In₄Al₂NSbAs₄ [Pm] | r2SCAN meta-GGA (remark: without LO-TO splitting) | highest zone-center phonon: 493 cm-1
MgCuAl4 [C2/m] | EAM (force field) (remark: without LO-TO splitting) | highest zone-center phonon: 347 cm-1
Ca₆ZrSe₈ [Fm3̄m], -1.5% biaxial strain in the (001) plane | DFT (PBEsol) (remark: without LO-TO splitting) | highest zone-center phonon: 269 cm-1
TlHF2 [R-3m], +1% uniaxial strain along [0001] | DFT (PBEsol) (remark: without LO-TO splitting) | highest zone-center phonon: 1444 cm-1
ordered Ga₀.₅Al₀.₅As₀.₇₅Sb₀.₂₅ [C2], -3% biaxial strain in the (001) plane | DFT (PBEsol) (remark: without LO-TO splitting) | highest zone-center phonon: 369 cm-1
Hg4S3Se [Pmn21] | PET-OMat-S (machine-learned potential) (remark: without LO-TO splitting) | highest zone-center phonon: 253 cm-1
KZn4P2As [P4/mmm] | HSE06 hybrid DFT (remark: without LO-TO splitting) | highest zone-center phonon: 312 cm-1
CuZnAs [P63mc], +1.6% biaxial strain in the (11-20) plane | r2SCAN meta-GGA (remark: without LO-TO splitting) | highest zone-center phonon: 226 cm-1
Co₃NiRu₄ [Im3̄m] | HSEsol (remark: doubtful; without LO-TO splitting) | highest zone-center phonon: 288 cm-1
KHSe [R3m] | HSE06 hybrid DFT (remark: without LO-TO splitting) | highest zone-center phonon: 2388 cm-1
Sc₃Ga [I4/mmm] | HSE06 hybrid DFT (remark: without LO-TO splitting) | highest zone-center phonon: 292 cm-1
TaAuCo [P6₃/mmc] | optB88-vdW (remark: without LO-TO splitting) | highest zone-center phonon: 218 cm-1
Ta2WRu [Fm-3m] | HSE06 hybrid DFT (remark: without LO-TO splitting) | highest zone-center phonon: 222 cm-1
MgCd₂SeSTe [Cm] | DFT (PBEsol) (remark: without LO-TO splitting) | highest zone-center phonon: 330 cm-1
In₄Co₄BiSb₃ [P4̄3m] | PET-OMat-S (machine-learned potential) (remark: without LO-TO splitting) | highest zone-center phonon: 185 cm-1
Cu2Sb-type MnAlGe, +2% biaxial strain in the (110) plane, other dimensions held | MACE-MPA-0 (machine-learned potential) (remark: without LO-TO splitting) | highest zone-center phonon: 267 cm-1
ZrAl3-type Pd₃In [I4/mmm], +2% biaxial strain in the (100) plane, other dimensions held | r2SCAN meta-GGA (remark: without LO-TO splitting) | highest zone-center phonon: 179 cm-1
RhAl₃S₆ [R3̄] | r2SCAN meta-GGA (remark: without LO-TO splitting) | highest zone-center phonon: 398 cm-1
Pd3Al2 [I4/mmm] | HSE06 hybrid DFT (remark: without LO-TO splitting) | highest zone-center phonon: 292 cm-1
FrAgCu₂Se₂ [C2/m] | r2SCAN meta-GGA (remark: without LO-TO splitting) | highest zone-center phonon: 326 cm-1
Y₃Ru₂Cu [P4/mmm] | DFT (PBEsol) (remark: without LO-TO splitting) | highest zone-center phonon: 212 cm-1
Bi₂STeBr₂ [P3m1], on the lattice of Bi2STeCl2 | optPBE-vdW (remark: without LO-TO splitting) | highest zone-center phonon: 238 cm-1
Pt2B [P63/mmc] | PET-OMat-S (machine-learned potential) (remark: without LO-TO splitting) | highest zone-center phonon: 475 cm-1
HfNbPtS₆ [P3m1] | rVV10 (remark: without LO-TO splitting) | highest zone-center phonon: 351 cm-1